Computed values

With r²SCAN ΔSCF on HSE06 geometries, we obtain for a Hf atom (bonded to 6 O at 1.95 to 2.36 Å and 1 F at 2.09 Å; bonded to the added F; 1.4 Å into the amorphous HfO2 from the interface) at an O vacancy with added F (charge -1; 1.6 Å into the amorphous HfO2 from the interface) in a stack of amorphous HfO2 on amorphous SiO2 (remark: atoms' shifts narrowly missed their lab check; one small model of the interface; includes a wider rearrangement of the stack; atoms move off their sites; the frozen core made Hf's shifts 21% too large in test molecules) a core-level Hf 4f binding-energy shift (relative to the mean line inside the amorphous HfO2 without the defect) of -0.16 eV.
Calculations on a Hf atom (bonded to 6 O at 1.98 to 2.21 Å; 2.1 Å from the defect's centre; 5.4 Å into the amorphous HfO2 from the electrode's outer plane) at an O vacancy (4.2 Å into the amorphous HfO2 from the electrode's outer plane) in a stack of amorphous HfO₂ sandwiched between TiN(001) electrodes with 5.2 additional O atoms/nm² with LAK ΔSCF on r²SCAN geometries (remark: atoms' shifts narrowly missed their lab check; one small model of the interface; the stack has a lower, rebuilt form; includes a wider rearrangement of the stack; the shift's zero is unsure by a few tenths of an eV; the frozen core made Hf's shifts 21% too large in test molecules) yield a core-level Hf 4f binding-energy shift (relative to the mean line 3 to 5.5 Å from the metal in the amorphous HfO2 without the defect) of -0.15 eV.
Calculations on a carbon-for-oxygen substitution adjacent to a fluorine-for-oxygen substitution in m-hafnium oxide (charge -1, on the O site with 4 Hf at 2.14 to 2.25 Å and the O site with 3 Hf at 2.04 to 2.14 Å, atom: Hf with 5 O at 2.06 to 2.26 Å, 1 C at 2.11 Å and 1 F at 2.34 Å, 2.1 Å from the defect) with r²SCAN ΔSCF (remark: such values missed their lab check, which had only other elements; the frozen core may make Hf's shifts 10 to 20% too large) yield a core-level Hf 4f binding-energy shift (relative to the perfect crystal) of -1.05 eV, an initial-state part of the Hf 4f shift (relative to the perfect crystal) of -0.74 eV and a final-state (screening) part of the Hf 4f shift (relative to the perfect crystal) of -0.31 eV.
With r²SCAN ΔSCF on HSE06 geometries, we obtain for a Hf atom (bonded to 5 O at 1.91 to 2.13 Å; 2.5 Å from the defect's centre; 0.5 Å into the amorphous HfO2 from the interface) at an O vacancy (charge +2; 1.9 Å into the amorphous Al2O3 from the interface) in a stack of a-HfO₂-coated a-Al₂O₃ (remark: atoms' shifts narrowly missed their lab check; one small model of the interface; includes a wider rearrangement of the stack; the frozen core made Hf's shifts 21% too large in test molecules) a core-level Hf 4f binding-energy shift (relative to the same atom without the defect) of 0.38 eV.
Calculations on a Hf atom (bonded to 7 O at 1.98 to 2.59 Å; 4.8 Å into the amorphous HfO2 from the interface at the Ga face (0001) of GaN) in a stack of HfO2 on GaN(0001) with PBEsol ΔSCF on HSE06 geometries (remark: atoms' shifts narrowly missed their lab check; one small model of the interface; the frozen core made Hf's shifts 21% too large in test molecules) yield a core-level Hf 4f binding-energy shift (relative to the mean line inside the amorphous HfO2) of 0.19 eV, an initial-state part of the Hf 4f shift (relative to the mean line inside the amorphous HfO2) of 0.22 eV and a final-state (screening) part of the Hf 4f shift (relative to the mean line inside the amorphous HfO2) of -0.03 eV.
Calculations on a Hf atom (bonded to 4 O at 1.94 to 2.14 Å and 1 Pt at 2.63 Å; 2.3 Å into the amorphous HfO2 from the electrode's outer plane) in a stack of amorphous HfO2 between Pt(111) electrodes with PBEsol ΔSCF on r²SCAN geometries (remark: atoms' shifts narrowly missed their lab check; one small model of the interface; the stack has a lower, rebuilt form; the shift's zero is unsure by a few tenths of an eV; the frozen core made Hf's shifts 21% too large in test molecules) yield a core-level Hf 4f binding-energy shift (relative to the mean line 3 to 5.5 Å from the metal in the amorphous HfO2) of -0.54 eV, an initial-state part of the Hf 4f shift (relative to the mean line 3 to 5.5 Å from the metal in the amorphous HfO2) of -0.09 eV and a final-state (screening) part of the Hf 4f shift (relative to the mean line 3 to 5.5 Å from the metal in the amorphous HfO2) of -0.45 eV.
Calculations on a Hf atom (bonded to 5 O at 1.93 to 2.21 Å; 0.5 Å into the amorphous SiO2 from the SiO2/HfO2 interface nearest the channel's upper face) in a stack of Si(001)/SiO₂/HfO₂ structure with aluminum incorporated in the gate dielectric with PBEsol ΔSCF on HSE06 geometries (remark: atoms' shifts narrowly missed their lab check; one small model of the interface; a final state kept from drawing electrons into an empty level; the frozen core made Hf's shifts 21% too large in test molecules; includes this model's interface dipole) yield a core-level Hf 4f binding-energy shift (relative to the mean line inside the amorphous HfO2) of -0.45 eV, an initial-state part of the Hf 4f shift (relative to the mean line inside the amorphous HfO2) of -0.79 eV and a final-state (screening) part of the Hf 4f shift (relative to the mean line inside the amorphous HfO2) of 0.34 eV.
Calculations on Y on Zr's site next to a vacancy of O in HfZrO4 (Pc) (polar orthorhombic phase, Hf and Zr in alternate (001) planes, charge +1, on the O site with 2 Zr at 2.04 to 2.16 Å and 1 Hf at 2.13 Å, atom: Hf with 6 O at 2.02 to 2.16 Å, 2.4 Å from the defect) with HSE06 ΔSCF on r²SCAN geometries (remark: such values missed their lab check, which had only other elements; the frozen core may make Hf's shifts 10 to 20% too large) yield a core-level Hf 4f binding-energy shift (relative to the perfect crystal) of 0.25 eV.
Calculations on a Hf atom (bonded to 6 O at 2.02 to 2.46 Å; 2.1 Å from the defect's centre; 2.0 Å into the amorphous HfO2 from the interface) at an O dangling bond (backed by one Hf) (charge -1; 2.0 Å into the amorphous HfO2 from the interface) in a stack of amorphous HfO2 on monolayer MoS2 with r²SCAN ΔSCF on HSE06+D3(BJ) geometries (remark: atoms' shifts narrowly missed their lab check; one small model of the interface; the frozen core made Hf's shifts 21% too large in test molecules) yield a core-level Hf 4f binding-energy shift (relative to the same atom without the defect) of -0.19 eV.
With PBEsol ΔSCF on HSE06 geometries, we obtain for a Hf atom (bonded to 7 O at 2.04 to 2.36 Å; 0.7 Å into the amorphous HfO2 from the interface) in a stack of a-HfO₂-coated a-In₂O₃ (remark: atoms' shifts narrowly missed their lab check; one small model of the interface; the frozen core made Hf's shifts 21% too large in test molecules) a core-level Hf 4f binding-energy shift (relative to the mean line inside the amorphous HfO2) of 0.05 eV, an initial-state part of the Hf 4f shift (relative to the mean line inside the amorphous HfO2) of 0.13 eV and a final-state (screening) part of the Hf 4f shift (relative to the mean line inside the amorphous HfO2) of -0.08 eV.
Calculations on a Hf atom (bonded to 6 O at 2.10 to 2.18 Å; 2.2 Å from the defect's centre; 4.1 Å into the orthorhombic Hf0.5Zr0.5O2 from the interface) at an O vacancy (charge +1; spin moment 1 μB; 3.0 Å into the orthorhombic Hf0.5Zr0.5O2 from the interface) in a stack of layer of (100)-oriented o-Hf₀.₅Zr₀.₅O₂ with an amorphous SiO₂ underlayer with PBEsol ΔSCF on HSE06 geometries (remark: atoms' shifts narrowly missed their lab check; one small model of the interface; the alloy is an ordered stand-in; the mean of any spin-split line; the frozen core made Hf's shifts 21% too large in test molecules) yield a core-level Hf 4f binding-energy shift (relative to the same atom without the defect) of -0.05 eV.